First-principles data

HSE06 run on Ga4S4TeSe [Imm2], on the lattice of Al4S4TeSe finished: theoretical bandgap energy = 3.0 eV